Computed values

Q: What does DFT-r2SCAN give for InGaZnO4:W (R3m, 25% substitution on the Zn site, [W] = 3.1×10²¹ cm⁻³) (crystal with Ga and Zn in separate layers, periodic array of neutral dopants, at the undoped r2SCAN lattice, site symmetry m, no spin-orbit coupling) (remark: not checked against measurements; another form is close in energy, and other methods may prefer it; its carriers are neither clearly free nor bound)?
A: The total magnetic moment per dopant is 2.92 μ_B, the on-site magnetic moment of tungsten is 1.99 μ_B and the moment carried by the atoms neighbouring tungsten is 0.18 μ_B.

Task: estimate the DFT-HSE06 result for B at the C position (BC) in 4H-silicon carbide (P6_3mc) (on the 2a site with 4 Si neighbours at a mean 1.89 Å).
Answer: r_min(B–Si), charge state q = +1 1.93 Å, B off-site displacement, q = +1 0.06 Å, r_min(B–Si), charge state q = 0 1.92 Å and B off-site displacement, q = 0 0.05 Å

Q: What does harmonic transition-state theory on r2SCAN+rVV10//rev-vdW-DF2 give for the reaction TaCl5* + Al* → TaCl4* + AlCl* on Al-terminated Al3Ta(110) (remark: the same calculation in rev-vdW-DF2 missed its lab check on barriers; a lower path, on which other bonds change too, may exist)?
A: The log10 of the forward rate coefficient in s⁻¹ per surface site at 200 °C, for unit coverages of the reactants is 1.0, the log10 of the forward rate coefficient in s⁻¹ per surface site at 300 °C, for unit coverages of the reactants is 3.1 and the log10 of the forward rate coefficient in s⁻¹ per surface site at 400 °C, for unit coverages of the reactants is 4.6.

Task: estimate the TASK result for a stack of HfO2 on GaAs(110) (interface 2, the lower (110) face of GaAs against HfO2) (remark: one small model of the interface; the same calculation in HSE06 missed its lab check).
Answer: height of the GaAs valence band maximum above that of amorphous HfO2 2.73 eV and CBO, CBM of a-HfO2 minus CBM of GaAs 1.02 eV

Task: estimate the ωB97X-D3(BJ) result for gaseous GeMe3(OPh)⁻ (doublet, anion of: trimethyl(phenoxy)germane) (remark: the ion is at best metastable).
Answer: ZPE correction 5.482 eV

Task: estimate the r2SCAN with half a core hole result for an O atom (neighbours Ga at 1.89 Å (which has 4 O), Zn at 2.17 Å (4 O), In at 2.18 Å (5 O), In at 2.32 Å (5 O); 2.42 Å from the defect) at an O vacancy (charge +2; the missing O was bonded to 2 In, 1 Ga and 1 Zn; nearest metals Zn at 1.9 Å, In at 2.3 Å, In at 2.5 Å, Ga at 2.5 Å and Ga at 3.6 Å) in amorphous In-Ga-Zn oxide (In:Ga:Zn = 10:1:1) (remark: such values missed their lab check; a learned potential made the glass).
Answer: O K-edge absorption onset shift relative to the same atom without the defect -0.03 eV and shift of the intensity-weighted mean energy of the O K-edge absorption vs. the same atom with the defect absent -0.35 eV

Task: estimate the detailed balance with unit sticking on optB88-vdW//rev-vdW-DF2 result for the N2H4 adsorbate on Ni(111) (remark: the same calculation in rev-vdW-DF2 missed its lab check on binding energies).
Answer: base-10 logarithm of the desorption rate constant in s⁻¹ at 200 °C 4.3, base-10 logarithm of the desorption rate constant in s⁻¹ at 300 °C 6.5 and base-10 logarithm of the desorption rate constant in s⁻¹ at 400 °C 8.0

Q: What does DFT-r2SCAN give for an O atom (bonded to 1 In and 3 Zn; 2.99 Å from the defect) at interstitial H (charge +1; as a hydroxyl; nearest metals Zn at 2.2 Å, Zn at 2.4 Å, Zn at 2.5 Å, Ga at 2.5 Å and In at 2.7 Å) in amorphous In-Ga-Zn-O (In:Ga:Zn = 1:1:2) (remark: not checked against measurements; a learned potential made the glass; without the cell's charged background, about 0.2 eV higher per unit of positive charge; with the core hole its sign may differ)?
A: The O 1s BE shift (initial state only) vs. mean O BE of the defect-free film is 0.13 eV and the defect-induced initial-state shift in the O 1s binding energy of the same atom is 0.21 eV.

Q: What does LDA on r2SCAN+rVV10 geometries give for the Al(001)/P4mm-KNbO3(001)/Al(001) junction in short circuit (16 cation planes thick, ending in NbO2 below and KO above, fcc Al strained to fit the film, abrupt single-domain model) (remark: not checked against measurements; an electrode reconstructed)?
A: The Eup − E_down per unit area is 0.06 J m-2.

Task: estimate the LAK + defect scattering theory result for the N interstitial (N_i) in AlHf (Cmcm) (remark: not checked against measurements).
Answer: orientationally averaged specific residual resistivity (dilute limit) 16.2 μΩ cm per at.%

Task: estimate the transition-state theory on rev-vdW-DF2//r2SCAN+rVV10 result for the reaction P (adatom) + Si (top layer) → P (top layer) + Si (adatom) (an adatom's exchange into the top layer) on clean Si(001)-(2×1) surface, εxx = εyy = −1.5% (2.29 nm² cell) (remark: not checked against measurements).
Answer: base-10 logarithm of the barrier-crossing rate constant in s⁻¹ at 400 °C 6.5, base-10 logarithm of the barrier-crossing rate constant in s⁻¹ at 600 °C 8.0, base-10 logarithm of the barrier-crossing rate constant in s⁻¹ at 800 °C 9.0 and base-10 logarithm of the barrier-crossing rate constant in s⁻¹ at 1000 °C 9.6

Task: estimate the scalar-relativistic r2SCAN result for the Al–Pb pair (neutral atoms, isolated) (lowest electronic state found, spin-unrestricted).
Answer: expectation value of S² at a separation of 1.2 Å 0.76, expectation value of S² at a separation of 1.3 Å 0.76, expectation value of S² at a separation of 1.4 Å 0.76, expectation value of S² at a separation of 1.5 Å 0.77, expectation value of S² at a separation of 1.6 Å 0.77 and expectation value of S² at a separation of 1.8 Å 0.77

Task: estimate the RPBE//rev-vdW-DF2 result for the reaction ring-C6* → chain-C6* on Ni-terminated δ-Ni2Si(100) (axes b < a < c) (chain-C6: a chain of bare carbon atoms, ring-C6: a ring of bare carbon atoms).
Answer: forward activation barrier from the adsorbed reactant 0.27 eV

Q: What does scalar-relativistic ωB97M-V give for an isolated pair of neutral Cu and Xe atoms (lowest electronic state found, relative to the separate atoms) (remark: not checked against measurements)?
A: The interaction energy at a separation of 2.2 Å is 0.803 eV, the interaction energy at a separation of 2.4 Å is 0.301 eV and the interaction energy at a separation of 2.6 Å is 0.103 eV.

Task: estimate the r2SCAN+rVV10 result for the reaction Si-CH3 + H2S → Si-SH + CH4 of one molecule with one Si-CH3 bond in hydrogenated amorphous silicon carbonitride (SiCN:H) with 39% H (modelled as Si36N22C28H54) (at one 1.86 Å bond picked as typical, with the attacked Si bonded to 2 N and 2 C, and the leaving C to 3 H and 1 Si at angles of 110°, 111° and 112° to the bond, at the transition state) (remark: the glass is a bond-switching model).
Answer: imaginary frequency (rest of the glass fixed) 282 cm⁻¹, d(Si–C) between the attacked and leaving atoms 2.24 Å, distance of the molecule's sulfur atom from the attacked silicon atom 2.84 Å, distance between the S of the molecule and the transferred H 1.97 Å and C(leaving)–H(transferred) distance 1.21 Å

Task: estimate the HSE06 on r2SCAN geometries result for an O atom (bonded to 2 Ga and 1 Zn; 3.33 Å from the defect) at interstitial H (charge -1; as a hydroxyl; nearest metals Zn at 2.4 Å, Ga at 2.6 Å, In at 2.6 Å, In at 2.7 Å and Ga at 2.9 Å) in InGaZnO4 (amorphous, low density, 5.24 g/cm³) (remark: such values missed their lab check; a learned potential made the glass; metals trap two of the electrons, and in HSE06 such forms are almost never as stable as charge +1).
Answer: ¹⁷O quadrupole coupling constant (C_Q) 5.20 MHz

Q: What does HSE06 (partly with r2SCAN force constants) + T-matrix and Boltzmann transport give for the O interstitial (O_i) in zinc-blende gallium phosphide (neutral, 1e20 defects/cm³) (remark: the same calculation in r2SCAN missed its lab check; rough, as an atom is too loosely held to be harmonic)?
A: The avg. phonon-defect scattering rate (ΔIFC only, f = 0.5 THz) is 0.0022 ns⁻¹, the avg. phonon-defect scattering rate (ΔIFC only, f = 1 THz) is 0.060 ns⁻¹, the avg. phonon-defect scattering rate (ΔIFC only, f = 1.5 THz) is 2.6 ns⁻¹, the avg. phonon-defect scattering rate (ΔIFC only, f = 2 THz) is 37 ns⁻¹ and the avg. phonon-defect scattering rate (ΔIFC only, f = 3 THz) is 43 ns⁻¹.

Task: estimate the RPBE ΔSCF on r2SCAN+rVV10 geometries result for a Zn atom (bonded to 2 Cl) of gaseous zinc dichloride (ZnCl2) (isolated molecule) (remark: its lab check passed, but lacked some of these elements; its calibration, in a metal, may not carry over).
Answer: Zn 2p3/2 ionization potential (IP, relative to vacuum, aligned to one experimental line) 1030.53 eV

Task: estimate the PBEsol on rescaled r2SCAN geometries result for a free-standing 1.18 nm thick (001) film of NbAs (I41md) (8 atomic layers, unlike faces with the top one Nb-terminated, with 8.3 N atoms/nm² adsorbed in an ordered layer on the top face, 300 K, current along the less conductive in-plane <100> axis) (remark: not checked against measurements).
Answer: Sharvin conductance per unit width 5.25 G₀/nm, ballistic conductance normalised to cross-sectional area 0.348 ×10¹⁵ S/m², ballistic G/A as a fraction of the bulk value 6.41, relative conductivity σ/σ_bulk (constant-τ approximation, same τ for both) 4.41 and G_bal/G_bal,clean along the same crystal direction 0.952

Task: estimate the B2GP-PLYP-D3(BJ)//ωB97X-D3(BJ) result for the gas-phase ion-pair formation e⁻ + SiH(OMe)2 → SiH(OMe)⁻ + OCH3⁺ (rearranged) + e⁻ (remark: not checked against measurements).
Answer: thermochemical threshold at 0 K 10.25 eV

Q: What does DFT-r2SCAN give for hydrogen trapped by the niobium vacancy in NbAl3 (niobium trialuminide) (I4/mmm) (remark: not checked against measurements)?
A: The log₁₀(N_vac/N_host) for a trapped H fraction of 0.5 at T = 100 °C is -4.0, the log₁₀(N_vac/N_host) for a trapped H fraction of 0.5 at T = 400 °C is -2.6 and the log₁₀(N_vac/N_host) for a trapped H fraction of 0.5 at T = 800 °C is -1.9.

Q: What does DFT-r2SCAN give for a Zn atom (bonded to 5 O; 3.34 Å from the defect) at an O vacancy holding one H (charge -1; as H on metal; the missing O was bonded to 2 In and 2 Zn; nearest metals Zn at 1.9 Å, Zn at 2.0 Å, In at 2.2 Å, In at 2.4 Å and Zn at 3.3 Å) in non-crystalline In-Zn oxide of metal composition In:Zn = 1:2 (remark: not checked against measurements; a learned potential made the glass; it may ionize in a larger cell; metals trap two of the electrons, and in HSE06 such forms are almost never as stable as charge +1; without the cell's charged background, about 0.2 eV higher per unit of positive charge; with the core hole its sign may differ)?
A: The Zn 1s BE shift (initial state only) vs. mean Zn BE of the defect-free film is 0.00 eV and the defect-induced initial-state shift in the Zn 1s binding energy of the same atom is 0.11 eV.

Q: What does vdW-DF2 give for HfBr4 adsorbed on Mo(110)-(2×1)-O with 0.5 ML O in threefold hollows (coverage 0.89 per nm², intact) (remark: not checked against measurements; partly dissociated, with a bond stretched by over 18%)?
A: The E_slab+ads − E_slab − E_ads,free is -1.73 eV.

Task: estimate the optB88-vdW//rev-vdW-DF2 result for the reaction Ti(CH3CH(CH3)O)2(NH)* → Ti(CH3CH(CH3)OH)(CH3CH(CH3)O)N* on N/Ti-terminated TiN(100) (remark: the same calculation in rev-vdW-DF2 missed its lab check).
Answer: forward activation barrier from the adsorbed reactant 1.94 eV

Q: What does PBEsol (partly with r2SCAN force constants) + T-matrix and Boltzmann transport give for As on C's site in C (Fd-3m) (charge +1, no free-carrier scattering) (remark: the same calculation in r2SCAN missed its lab check on dopants that give free carriers; from a small supercell, whose images affect the defect strongly)?
A: The critical defect density nc for a 10% loss of lattice thermal conductivity (LTC) at 300 K is 1.4e+18 per cm³ and the critical defect density nc for a 50% loss of lattice thermal conductivity (LTC) at 300 K is 2.3e+19 per cm³.

Q: What does transition-state theory on HSE06-D3(BJ)//r2SCAN+rVV10 give for MoCl5 adsorbed on a full inhibitor layer of trimethoxy(phenyl)silane (bound by SiPh(OMe)3 + H* → SiC8H11O2* + CH4O; 2.1 per nm²) on amorphous SiO2 with 4.1×10¹⁴ OH/cm² (1.45 nm² cell) (remark: not checked against measurements; one patch of a glass that a learned potential made; the slab has a lower form; with estimated vibrations)?
A: The Arrhenius parameter Ea of molecular desorption at 400 °C is 0.66 eV, the base-10 logarithm of the rate constant for desorption of the intact molecule in s⁻¹ at 250 °C is 10.1, the base-10 logarithm of the rate constant for desorption of the intact molecule in s⁻¹ at 400 °C is 11.6 and the base-10 logarithm of the rate constant for desorption of the intact molecule in s⁻¹ at 550 °C is 12.5.

Q: What does optB88-vdW//r2SCAN+rVV10 give for H2O adsorbed on a full inhibitor layer of ethanol (bound by EtOH → C2H5O* + ½ H2; 5.7 per nm²) on clean Ru(0001) (1.57 nm² cell) (remark: r2SCAN+rVV10 missed its lab check on layers' densities and losses; includes a rearrangement of the surface)?
A: The adsorption energy for molecular (undissociated) adsorption, negative if favorable is -0.43 eV.

Task: estimate the B3LYP-D4/C-PCM result for the intermediate in the aqueous cleavage of the Ga-O bond of Ga(OH)2(H2O)-OIn(OH)2(H2O) (a cluster model of an oxide of In, Ga, Zn or Sn, such as IGZO or ITO) by HF (3 further explicit waters, etchant at 1 mol/L, a path on which the metal first binds the new group; at this point: with the bond whole and a new group other than water on the metal).
Answer: Ga–O distance to the leaving group 1.923 Å, d(Ga–F) of the new bond 1.948 Å and angle subtended at the central atom by the added group and the leaving group 90 deg

Task: estimate the LC-ωPBE-D3(BJ)/SMD//B3LYP-D4 result for the water-only wet etch step on an oxidized Zr nitride surface (cluster ZrF3-NHZr(OH)3, Zr-N bond hydrolyzed) (3 further explicit waters, in pure water, hydrolysis) (remark: this method missed its lab check; includes the metal's uptake of water; the metal may hold too few waters; forms with a further bridge, which can be much lower, were left out).
Answer: relative Gibbs energy of the pre-reactive complex (25 °C, separated reactants as zero) -177.8 kJ/mol, ΔG‡ (Zr–N cleavage, 25 °C, vs. separated reactants) -99.5 kJ/mol and ΔG(separated reactants → product complex) at 25 °C -217.1 kJ/mol

Task: estimate the RPBE//rev-vdW-DF2 result for the reaction CH3NC* → CH2NC* + H* on Al/Rh-terminated RhAl(110) (remark: not checked against measurements).
Answer: reaction energy at infinite separation of the adsorbed species 1.07 eV

Q: What does DFT-PBEsol give for TiO2 in its anatase form ((101) film at -1% biaxial strain, space group C2/m) (remark: not checked against measurements)?
A: The strain energy E_strain relative to the zero-stress cell is 6.1 meV per formula unit and the in-plane stress (σxx + σyy)/2 (tensile positive) is -2.8 GPa.

Q: What does LDA on PBEsol geometries give for aluminum atoms randomly occupying molybdenum lattice sites in Mo2N (dimolybdenum nitride) (I4_1/amd) (3.1 per 100 lattice sites, or 5% of the Mo sites) (remark: the perfect host distorts too; even the perfect host changes shape in PBEsol, so it may not keep this structure)?
A: The g(EF), electronic density of states per atom at the Fermi level is 0.57 states/(eV atom).